Calculated properties

Calculations on MgZr2Rh (P4mm) (under uniaxial strain of +1% in the [110] direction) with HSE yield a calculated Eg of 0.00 eV.
Calculations on RhP (Cmcm) with GGA-PBEsol yield a V/N of 15.1 Å^3/atom.
With WC, we obtain for Cs2RbAsF6 (Fm-3m) a calculated minimum direct band gap of 4.532 eV.
Calculations on NaLiRaSnSe4 (I-4) (+3.6% uniaxial strain along [001]) with PET-MAD-S 1.6 (machine-learned potential) yield a V/N of 30.4 Å^3/atom.
Calculations on CrSnO2 (P63/mmc) (+1.5% (11-20) biaxial strain, out-of-plane dimension fixed) with r²SCAN+rVV10 yield a near-Fermi-level density of states (DOS, window half-width ≈ 0.2 eV) of 0.102 states/eV per atom, a spin polarisation of the electronic states near the Fermi level of 5.27 %, a maximum site-projected spin moment of 2.637 Bohr magnetons, a strain energy of 6.372 meV atom⁻¹ and a half-trace of the in-plane stress tensor (compression negative) of 5.100 GPa.
Calculations on Fr5CuO2Te (P4/mmm) (under biaxial strain of -2% in the (110) plane) with HSE yield an a-axis lattice constant of 6.111 angstrom, a c lattice constant of 9.525 angstrom, a ρ of 6.252 g/cm3, an average nearest-neighbour interatomic distance of 2.742 angstrom, a min. Cu–1NN distance of 1.792 angstrom and a maximum first-shell bond length around copper of 1.792 angstrom.
Calculations on Hg2Zn3S5 (R3m) (-1% uniaxial strain along [11-20]) with PBE0 yield a V/N of 22.1 Å^3/atom.
With LDA, we obtain for Ag2LiAsTeSe3 (P1) (remark: doubtful: it includes the strain energy of another functional's geometry) an excess enthalpy over a mechanical mixture of I-4 Ag2LiAsSe4 and I-4 Ag2LiAsTe4 of -4.069 meV atom⁻¹.